Simulation summary

θ-Al2O3 [C2/m], interstitial Cl, in the lowest form on its migration path by r²SCAN (remark: not checked against measurements) => relaxation volume (charge -1, Fermi level at the valence band top) 17.2 Å³, relaxation volume (charge -1, Fermi level at the conduction band bottom) 10.0 Å³
sinoite (Si2N2O), H(i)–V(Si) pair, charge-state-specific ground-state geometry by DD-r2SCAN (remark: not checked against measurements) => relaxation volume (charge -2, Fermi level at the valence band top) 7.4 Å³, relaxation volume (charge -2, Fermi level at the conduction band bottom) -12.8 Å³
cubic ScAl3 [Pm-3m], sulfur trapped by the aluminum vacancy, 8 Al and 4 Sc around the sulfur atom by r²SCAN (remark: rough, from a coarse k-mesh) => relaxation volume 2.4 Å³
4H-SiC [P63mc], Mo(i) center, charge-state-specific ground-state geometry by r²SCAN (remark: not checked against measurements) => relaxation volume (charge +1, Fermi level at the valence band top) 15.2 Å³, relaxation volume (charge +1, Fermi level at the conduction band bottom) 15.5 Å³, slope of the formation energy with tensile biaxial strain in the (001) plane (charge +1, Fermi level at the valence band top) -512 meV/%, slope of the formation energy with tensile strain under uniaxial stress along [100] (charge +1, Fermi level at the valence band top) -205 meV/%
beta-Ga2O3, H(i)–Li(Ga) pair, charge-state-specific ground-state geometry by DD-r2SCAN (remark: not checked against measurements) => relaxation volume (charge -1, Fermi level at the valence band top) 1.5 Å³, relaxation volume (charge -1, Fermi level at the conduction band bottom) -5.7 Å³, slope of the formation energy with tensile biaxial strain in the (001) plane (charge -1, Fermi level at the valence band top) -55 meV/%, slope of the formation energy with tensile strain under uniaxial stress along [100] (charge -1, Fermi level at the valence band top) -35 meV/%
bcc Fe [Im-3m], Mn(Fe) center by RPBE (remark: this method missed its lab check) => relaxation volume 3.9 Å³, slope of the formation energy with tensile biaxial strain in the (110) plane -48 meV/%, slope of the formation energy with tensile strain under uniaxial stress along [100] -13 meV/%
beta-Si3N4, Sc(Si) center, charge-state-specific ground-state geometry by r²SCAN (remark: not checked against measurements) => relaxation volume (charge -1, Fermi level at the valence band top) 12.1 Å³, relaxation volume (charge -1, Fermi level at the conduction band bottom) 9.8 Å³, slope of the formation energy with tensile biaxial strain in the (001) plane (charge -1, Fermi level at the valence band top) -244 meV/%, slope of the formation energy with tensile strain under uniaxial stress along [100] (charge -1, Fermi level at the valence band top, minimum over orientations) -123 meV/%, slope of the formation energy with tensile strain under uniaxial stress along [100] (charge -1, Fermi level at the valence band top, maximum over orientations) -33 meV/%
cubic RhSi [P213], Rh(i) center by r²SCAN (remark: another form has nearly the same energy) => relaxation volume (216-site supercell) 26.9 Å³, distance from the defect atom to the nearest Si atom 2.15 Å, Bader charge of the Rh defect atom -1.73 e
cubic diamond (C), Hf(i) center, in the lowest-lying minimum on its diffusion path by PBEsol (remark: a rival form or path lies close; the same calculation in r2SCAN missed its lab check) => relaxation volume (charge 0) 25.9 Å³
NiSi2 [Fm-3m], P on Si's site next to a vacancy of Si, in the lowest form on its migration path by RPBE (remark: not checked against measurements) => relaxation volume -8.9 Å³
monoclinic AlAu [P21/m], Al(i) center, Al dumbbell (split interstitial) centred on a lattice site of Al, axis roughly ⟨010⟩, cell angle β = 92° by r²SCAN => relaxation volume (96-site supercell) 18.6 Å³, Bader charge of the interstitial Al atom 1.73 e
zinc blende Si0.5Ge0.5, Se(Si) center, ordered phase of the alloy, minimum-energy defect configuration at each q by HSE06 (remark: not checked against measurements) => relaxation volume (charge +2, Fermi level at the valence band top) 9.5 Å³, relaxation volume (charge +2, Fermi level at the conduction band bottom) 3.9 Å³, slope of the formation energy with tensile biaxial strain in the (001) plane (charge +2, Fermi level at the valence band top) -66 meV/%, slope of the formation energy with tensile strain under uniaxial stress along [110] (charge +2, Fermi level at the valence band top) -31 meV/%